Calculated properties

Formula & Symmetry & Theory & Remark & Result \\
\hline
rhombohedral LaYBi$_{2}$ & R$\bar{3}$m & MACE-MPA-0 (machine-learned potential) & without LO-TO splitting & highest optical phonon frequency at Γ 154 cm-1 \\
orthorhombic Ti$_{3}$InB$_{4}$ & Pmmm & PBEsol & - & intrinsic resistivity at 300 K 25.2 μΩ-cm \\